DFT results

NiSn(SO4)2 [C2/m], (100) surface, ending in half a plane of O over O, from the bulk band edges; HSE06; electron affinity 3.58 eV
wurtzite ZnO [P63mc], Ag on Zn's site next to Mg on Zn's site; r2SCAN; lowest energy found relative to the nearest pair (charge -1, 4.56 Å apart) 0.01 eV
BiSrO<sub>2</sub>Br [Cmcm], Sr vacancy defect; r2SCAN with HSE06 band edges; unpaired electrons (charge -1) 1; unpaired electrons (charge -2) 0.00
α-quartz SiO<sub>2</sub> (10-10) [P3<sub>2</sub>21], top layer Si, then O; r2SCAN; surface energy 2.35 J/m2; vs observed: surface energy = 1.03 J/m² (quartz, single crystal, (10-10) face, fracture surface energy, may include dissipation, double cantilever beam cleavage)
GaAg<sub>2</sub>Ca<sub>5</sub> (101) [I4/mcm], top layer half a plane of Ca, then Ca and Ag; r2SCAN; surface energy 0.69 J/m2
Ag2TeS3 [Cc], self-trapped electron; r2SCAN; trapping energy 0.16 eV; level below conduction band 0.88 eV; distortion energy 0.72 eV
Al<sub>3</sub>YC<sub>3</sub> (10-11) [P6<sub>3</sub>/mmc], top layer half a plane of Y, then AlC; r2SCAN; surface energy 2.76 J/m2
Chevrel-phase Mo<sub>6</sub>TbS<sub>8</sub> (10-11), top layer half a plane of Tb, then S; r2SCAN; work function 4.80 eV
Y2(CN2)3 [C2/m], (110) surface, ending in CN2 over Y; r2SCAN; tensile surface stress averaged over directions -0.1 N/m
Sr<sub>4</sub>Ba<sub>3</sub>O<sub>7</sub> [Immm], neutral O vacancy defect, site 4j at 0.5 0 0.07, O-rich; r2SCAN; formation energy 6.41 eV
InMgHo (0001) [P-62m], top layer Mg<sub>3</sub>In<sub>2</sub>, then Ho<sub>3</sub>In and, on the other side, top layer Ho<sub>3</sub>In, then Mg<sub>3</sub>In<sub>2</sub>; r2SCAN; mean surface energy 1.32 J/m²; mean tensile surface stress averaged over directions 0.5 N/m
Mg2TaN3 [Cmc21], (100) surface, ending in Mg over N; r2SCAN; tensile surface stress averaged over directions -0.3 N/m